Computed values

| Formula | Symmetry | Method | Result |
|---|---|---|---|
| Mg5CdO6 | P4/mmm | TASK | calculated electronic band gap 2.90 eV |
| Cd4Zn4S5Se3 | R3m | r2SCAN meta-GGA | E_form -0.83 eV per atom |
| MgPb2SSe2 | P-3m1 | DFT (PBEsol) | lowest zone-centre optic mode frequency (negative when imaginary) 49.16 cm-1; average lattice thermal conductivity at 300 K 1.443 W/(m K); phonon thermal conductivity κph in the plane normal to c at 300 K 1.364 W/(m K); lattice thermal conductivity κL along c at 300 K 1.601 W/(m K); isotropic average of the lattice thermal conductivity tensor at 300 K in the absence of isotopic disorder 1.448 W/(m K) |
| lanthanum copper nitride La3CuN3 | P4/mmm | PET-OMat-S (machine-learned potential) | lowest zone-centre optic mode frequency (negative when imaginary) 85.12 cm-1 |